Calculated properties

formula & case & theory & remark & result \\
\hline
Pt(111) (clean surface) & ordered monolayer of the phosphonic acid C12H24F3O3P (R-PO(OH)2 → RPO3H* + ½ H2, R = 12,12,12-trifluorododecyl), molecular coverage 5 nm⁻², 1 per periodic cell & optB88-vdW on rev-vdW-DF2 geometries & this kind of calculation missed its lab check; such changes were mostly too negative; noisy by about 0.05 eV; includes a rearrangement of the surface & overlayer-induced change in work function ΔW -0.40 eV \\
Al(111) (clean surface) & ordered monolayer of the amine C10H6F17N (R-NH2 → RNH2*, R = 1H,1H,2H,2H-perfluorodecyl), molecular coverage 2.42 nm⁻², 1 per periodic cell & optB88-vdW on rev-vdW-DF2 geometries & this kind of calculation missed its lab check; such changes were mostly too negative; noisy by about 0.05 eV; a thicker slab binds a little more weakly & overlayer-induced change in work function ΔW -1.18 eV \\
bare hexagonal La2O3(0001) & ordered monolayer of the sulfonic acid C12H26O3S (R-SO3H → RSO3* + H*, R = dodecyl, H* on a surface anion), 3.74 molecules per nm², 2 per cell & optB88-vdW on rev-vdW-DF2 geometries & this kind of calculation missed its lab check; such changes were mostly too negative; includes a rearrangement of the surface & work function shift ΔΦ on coating (vacuum-level step, excluding band bending) -1.13 eV \\
bare Ta(110) & ordered monolayer of the carboxylic acid C7H5F9O2 (R-COOH → RCOO* + ½ H2, R = 1H,1H,2H,2H-perfluorohexyl), 3.72 molecules per nm², 2 per cell & r²SCAN+rVV10 on rev-vdW-DF2 geometries & this kind of calculation missed its lab check; such changes were mostly too negative; a carboxylate has bent over, and binds through its carbon too & overlayer-induced change in work function ΔW 0.48 eV \\